V3TaO10 (P-4m2), N-for-O substitution (N_O) (next to 1 V), 5% N | HSE06+D3(BJ) | calculated widest gap near the Fermi level 2.108 eV | calculated gap between filled and empty levels 2.108 eV | net spin moment of the cell 1 μB | largest spin moment on one atom 0.577 μB
(010) Pb6Se5Te surface (C2/m), 13.1 Å film | HSE06 | ionization potential 4.96 eV
Ti3Ir (Fm-3m), (110) surface, 8.8 Å film | PET-OMAD-S (machine-learned potential) | surface energy 2.01 J/m2
Ni4Co3Fe2 (C2/m), Pd-for-Ni substitution (Pd_Ni) (next to 5 Co, 2 Fe and 5 Ni), 1 in 16 | r²SCAN | density of states within about 0.4 eV of the Fermi level 0.749 states/eV per atom | spin polarisation near the Fermi level -63.23 % | net spin moment of the cell 55.45 μB | largest spin moment on one atom 3.080 μB
PtTi3O (I4/mcm), Zr-for-Ti substitution (Zr_Ti) (15-fold site), 16.7% Zr | HSE06 | density of states within about 0.4 eV of the Fermi level 0.680 states/eV per atom
Cr6W7 (R-3m) | MACE-MPA-0 (machine-learned potential) (remark: without LO-TO splitting) | highest zone-center phonon 237 cm-1
Zr2Hf2CN3 (P3m1) | r²SCAN | density of states within about 0.4 eV of the Fermi level 0.243 states/eV per atom
Mo3NbTa4 (Pmmm), neutral Nb-on-Ta antisite (Nb_Ta) (next to 6 Mo, 2 Nb and 6 Ta), 32-atom cell | HSE06 | density of states within about 0.4 eV of the Fermi level 0.805 states/eV per atom
CaPd4Bi2 (P42/mnm), Hf substituting for Ca, 1 in 4 | LDA | density of states within about 0.4 eV of the Fermi level 0.526 states/eV per atom
CrTi3Cu2S8 (R-3m), neutral Cr-on-Ti antisite (Cr_Ti), 28-atom cell | HSE06 (remark: not the ground state) | density of states within about 0.4 eV of the Fermi level 0.126 states/eV per atom | largest spin moment on one atom 2.946 μB
Al4SrBaO8 (Imm2), neutral H interstitial (H_i), 28-atom cell, from the pure elements | PBEsol | formation energy 2.53 eV
AlPd12Mg3 (P4/mmm), neutral missing Pd atom (V_Pd) (site 5 of 5), 32-atom cell | mBEEF | density of states within about 0.4 eV of the Fermi level 0.747 states/eV per atom
Ca3HfZr2N6 (C2/m), Ge substituting for N (next to 3 Ca, 2 Hf and 1 Zr), 1 in 18 | PBEsol | substitution energy 5.87 eV
TaMo2SnS8 (P-6m2), neutral Mo vacancy, 36-atom cell | r²SCAN+rVV10 | mean outward shift of the defect site's first shell of neighbours 0.080 Å | largest shift of a host atom 0.339 Å
(001) TiCsTe2 surface (C2/c), 5.9 Å film | HSE06 | magnetic moment 0.25 μB/atom
Sn3AuPd4Ba2 (P-4m2), neutral missing Sn atom (V_Sn) (4-fold site), 40-atom cell, from the pure elements | PBEsol (remark: doubtful: it relaxed to a cell whose proportions differ from the given one's by over 8%) | formation energy 1.89 eV